Crystal, Space group, System, Theory, Remark, Density of states N(E) averaged over approximately EF ± 0.4 eV [states/eV per atom]
RhPtNiAl3, P4mm, "Ge substituting for Al (next to 6 Al, 4 Pt and 4 Rh), 1 in 12", r2SCAN+rVV10, -, 0.389
MgHfCuZn, F-43m, -, r2SCAN-L, doubtful, 0.372